Computed values

Crystal  Space group  Case  Functional  Calculated energy gap [eV]
Cr2Ni  Fd-3m  on the lattice of Cr2Ir  optPBE-vdW  0.00